monoclinic (P21/c) Hf0.5Zr0.5O2 with Fe on 6.25% of the cation sites and compensating vacancies on 1.56% of the O sites, stress-free, one quasi-random Hf15Zr15Fe2O63 cell | r2SCAN+rVV10 | density 7.774 g/cm³ | effective polar phonon frequency 344 cm-1
ditantalum nitride (P-3m1), randomly located tantalum vacancy defects (V_Ta), 3.0 per 100 lattice sites, or 5% of the Ta sites | DFT (PBEsol) | density 15.2 g/cm³ | volume change from the perfect crystal with as many sites (uncertain by 0.5 points or more) -1.0 %
w-Al<sub>0.67</sub>Sc<sub>0.33</sub>N:(Zn,O) with Zn substituting 8.33% of cations and O substituting 8.33% of anions, stress-free, one quasi-random Al28Sc16Zn4N44O4 cell | r2SCAN+rVV10 | density 3.620 g/cm³ | effective polar phonon frequency (perpendicular to c) 598 cm-1 | effective polar phonon frequency (along c) 411 cm-1
solid W(acac)(OMe)3O, molecular crystal, space group P21/c, 4 formula units per primitive cell | rev-vdW-DF2 | density 2.237 g/cm³ | lattice constant along the unique axis 11.958 Å | lowest optical phonon wavenumber at Γ 18 cm-1
polar orthorhombic (Pca21) Hf0.25Zr0.75O2 with Ce on 3.12% of the cation sites, stress-free, one quasi-random Zr24Hf7CeO64 cell | r2SCAN+rVV10 | density 7.035 g/cm³ | effective polar phonon frequency 304 cm-1
solid Ru(C5H4I)(C5H5) (C5H4I has SMILES Ic1cc[cH-]c1), molecular crystal, space group Pc, 4 formula units per primitive cell, hypothetical packing copied from the Fe analogue | rev-vdW-DF2 | density 2.517 g/cm³ | lattice constant along the unique axis 9.943 Å
titanium disilicide (Fddd), random distribution of Ge on the Si sublattice, 2.9 per 100 lattice sites, or 4% of the Si sites | DFT (PBEsol) | density 4.30 g/cm³ | volume change from the perfect crystal with as many sites (uncertain by 0.5 points or more) 0.7 %
molybdenum (Im-3m), random distribution of P on the Mo sublattice, 6.0 per 100 lattice sites | DFT (PBEsol) | density 10.2 g/cm³ | volume change from the perfect crystal with as many sites (uncertain by 0.5 points or more) -1.6 %
polar orthorhombic (Pca21) HfO2 with Sn on 6.25% of the cation sites and uncompensated vacancies on 3.12% of the O sites, stress-free, one quasi-random Hf30Sn2O62 cell | r2SCAN+rVV10 | density 10.281 g/cm³ | effective polar phonon frequency 302 cm-1
titanium trialuminide (I4/mmm), chemical (antisite) disorder, D022 structure, long-range order parameter 0.89, where 1 is ordered and 0 random | DFT (PBEsol) | density 3.41 g/cm³ | volume change from the perfect crystal with as many sites (uncertain by 0.5 points or more) 0.7 %
RuAl (Pm-3m), randomly placed Al vacancies, 11.8 per 100 lattice sites, or 24% of the Al sites | DFT (PBEsol) | density 8.14 g/cm³ | volume change from the perfect crystal with as many sites (uncertain by 0.5 points or more) -5.9 %
Ca-doped monoclinic HfO<sub>2</sub> (P21/c) with Ca on 6.25% of cation sites and charge-compensating vacancies on 3.12% of O sites, stress-free, one quasi-random Hf30Ca2O62 cell | r2SCAN+rVV10 | density 9.623 g/cm³ | effective polar phonon frequency 340 cm-1
solid Al(C8H19N2)Cl2 (C8H19N2 has SMILES CN(C)CC[N-]C(C)(C)C), molecular crystal, space group P21, 2 formula units per primitive cell | rev-vdW-DF2 | density 1.299 g/cm³ | lattice constant along the unique axis 9.136 Å
Ti-doped polar orthorhombic Hf<sub>0.5</sub>Zr<sub>0.5</sub>O<sub>2</sub> (Pca2₁) with Ti on 6.25% of cation sites, (111) film at 0% biaxial strain, one quasi-random Hf15Zr15Ti2O64 cell | r2SCAN+rVV10 | density 8.074 g/cm³ | effective polar phonon frequency 298 cm-1
RhAl (Pm-3m), antisite disorder, long-range order parameter 0.91, where 1 is ordered and 0 random | DFT (PBEsol) | density 8.12 g/cm³ | volume change from the perfect crystal with as many sites (uncertain by 0.5 points or more) 1.3 %
Ca-doped monoclinic ZrO<sub>2</sub> (P21/c) with Ca on 3.12% of cation sites and charge-compensating vacancies on 1.56% of O sites, clamped to the polar phase's (111) plane at +3% biaxial strain, in its own lowest orientation, one quasi-random Zr31CaO63 cell | r2SCAN+rVV10 | density 5.819 g/cm³ | effective polar phonon frequency 333 cm-1